Calculated properties

Ta2OsIr2NiZn2 in C222 | MVS | density of states within about 0.4 eV of the Fermi level 0.403 states/eV per atom
CaAg2CuF8 in I-4, No. 82 | DFT (PBEsol) | density of states within about 0.4 eV of the Fermi level 0.402 states/eV per atom | spin polarisation near the Fermi level 9.22 % | largest spin moment on one atom 0.486 μB
ordered Y3Au2Al0.5Ga0.5 in Fmmm, No. 69 | DFT (PBEsol) | density of states within about 0.4 eV of the Fermi level 0.640 states/eV per atom
Y3InN2 in P63/mmc | r2SCAN meta-GGA | density of states within about 0.4 eV of the Fermi level 0.317 states/eV per atom
MnPtNi2N in P4/mmm, No. 123, up-up-down spin configuration | r2SCAN meta-GGA | density of states within about 0.4 eV of the Fermi level 0.683 states/eV per atom | spin polarisation near the Fermi level -28.13 % | largest spin moment on one atom 3.681 μB
CaAg2Se4 in I4_1/a, No. 88, under 3 GPa | r2SCAN meta-GGA | density of states within about 0.4 eV of the Fermi level 0.297 states/eV per atom
IrGe4 in P3121, -4.5% biaxial strain in the (0001) plane | r2SCAN meta-GGA | density of states within about 0.4 eV of the Fermi level 0.229 states/eV per atom | energy relative to the unstrained cell 59.14 meV/atom | mean in-plane stress, positive in tension -12.83 GPa
TiW2Mo4Al in R-3m, No. 166, R-3m ordered phase, 100% dissimilar pairs | vdW-DF-cx | density of states within about 0.4 eV of the Fermi level 0.802 states/eV per atom
Ag4Al3GaTe8 in Cm, -4.5% uniaxial strain along [001] | DFT (PBEsol) | density of states within about 0.4 eV of the Fermi level 0.107 states/eV per atom | energy relative to the unstrained cell 9.156 meV/atom | uniaxial stress, positive in tension -2.111 GPa
Sc3C2Ge in P6_3/mmc, No. 194, (11-20)-plane biaxial strain: -2.25% | DFT-LDA | density of states within about 0.4 eV of the Fermi level 0.604 states/eV per atom
In4Al2N5As in P3m1, No. 156 | vdW-DF3-opt2 | density of states within about 0.4 eV of the Fermi level 0.198 states/eV per atom
BaSrPdAg3Ga4 in I212121, +3% uniaxial strain along [001] | r²SCAN+D3(BJ)-ATM | density of states within about 0.4 eV of the Fermi level 0.506 states/eV per atom